Simulation summary

amorphous HfO₂ surface with an OH density of 6.7 nm⁻², reaction [C4H9S]* + HfCp(OMe)3 → OMe* + [C4H9S]Hf(C5H5)(OMe)2 (HfCp(OMe)3 = (cyclopentadienyl)trimethoxohafnium) at a full inhibitor layer of butanethiol (bound by BuSH + OH* → C4H9S* + H2O; 3.3 per nm²), 1.19 nm² cell | HSE06-D3(BJ)//r2SCAN+rVV10 (remark: not checked against measurements; one patch of a glass that a learned potential made) | ΔE_rxn (separated reactants → separated products) 0.15 eV
TiN(111) with a full monolayer of O at the next-layer N lattice sites and 1/3 ML H bonded to O, reaction Ru(PhEt)(Et-chd) → Ru(PhEt)* + Et-chd (with further changes of bonds; Ru(PhEt)(Et-chd) = (1-ethyl-1,4-cyclohexadiene)(ethylbenzene)ruthenium), 0.93 nm² cell | optB88-vdW//r2SCAN+rVV10 (remark: not checked against measurements; other bonds change too) | ΔE_rxn (separated reactants → separated products) 0.21 eV
Cu (111), bare, reaction SiH3(NSi2H6) → SiH3* + NSi2H6* at a full inhibitor layer of butanethiol (bound by BuSH → C4H9S* + ½ H2; 6.1 per nm²), less one molecule per cell,, 1.48 nm² cell | r2SCAN+rVV10 (remark: not checked against measurements; includes a rearrangement of the surface; other bonds change too; the inhibitors move aside, over an unknown barrier) | ΔE_rxn (separated reactants → adsorbed products) 0.88 eV
Ru (0001), bare, reaction Ru(tmm)(CO)3 → Ru(tmm)(CO)2* + CO* (Ru(tmm)(CO)3 = tricarbonyl(trimethylenemethane)ruthenium) at a full inhibitor layer of phenol (bound by phenol → C6H5O* + ½ H2; 2.5 per nm²), 1.57 nm² cell | rev-vdW-DF2//r2SCAN+rVV10 (remark: not checked against measurements; the inhibitors move aside, over an unknown barrier) | ΔE_rxn (separated reactants → adsorbed products) 0.01 eV
(101) face of α-cristobalite (SiO₂) bearing 4.9 NH₂ groups per square nanometer, reaction N-H* + Hf(MeCp)2Me(OMe) → N-Hf(MeCp)2Me* + MeOH (Hf(MeCp)2Me(OMe) = methoxo(methyl)bis(methylcyclopentadienyl)hafnium), 1.63 nm² cell | rev-vdW-DF2//r2SCAN+rVV10 (remark: not checked against measurements; the slab has a lower form; the surface is metastable, as it has a lower form) | ΔE_rxn (separated reactants → separated products) 0.32 eV
W (110), bare, reaction MoCl5 → MoCl4* + Cl* at a full inhibitor layer of imidazole (bound by imidazole → C3H3N2* + ½ H2; 6.1 per nm²), less one molecule per cell,, 1.48 nm² cell | r2SCAN+rVV10 (remark: not checked against measurements; the inhibitors move aside, over an unknown barrier) | ΔE_rxn (separated reactants → adsorbed products) -3.62 eV